Calculated properties

| crystal | system | method | remark | result |
|---|---|---|---|---|
| amorphous Si3N4 with 4.3 NH2 and 4.3 NH per nm² | reaction [C5HF6O2]* + Ru(tmm)(CO)3 → [C5HF6O2]Ru(tmm)(CO)2* + CO (Ru(tmm)(CO)3 = tricarbonyl(trimethylenemethane)ruthenium) at a full inhibitor layer of hexafluoroacetylacetone (enol) (bound by Hhfac + NH2* → C5HO2F6* + NH3; 1.7 per nm²), 1.16 nm² cell | r²SCAN+rVV10 | one patch of a glass that a learned potential made; the slab has a lower form | transition-state Bader charge of the reacting O atom -1.16 e; transition-state Bader charge of the reacting Ru atom 0.86 e; transition-state Bader charge of the reacting C atom 1.18 e |
| amorphous HfO<sub>2</sub> with 6.7×10¹⁴ OH/cm² | reaction HfCl4 → HfCl3* + Cl* at a full inhibitor layer of aniline (bound by aniline + OH* → C6H6N* + H2O; 4.2 per nm²), lateral cell area: 1.19 nm² | r²SCAN+rVV10 | an unconfirmed saddle; one patch of a glass that a learned potential made; other bonds change too | transition-state Bader charge of the reacting O atom -1.40 e; transition-state Bader charge of the reacting Cl atom -0.70 e |